crystal & case & method & remark & highest harmonic wavenumber of H [cm-1] & Bader charge of H [e] \\
\hline
H interstitial in amorphous InGaZnO4 & charge: -1, H–In bonds: 1.92 Å and 1.97 Å, nearest O to H: 2.69 Å & r2SCAN meta-GGA & a learned potential made the glass; this method's wavenumbers just missed their lab check & 1342 & -0.45 \\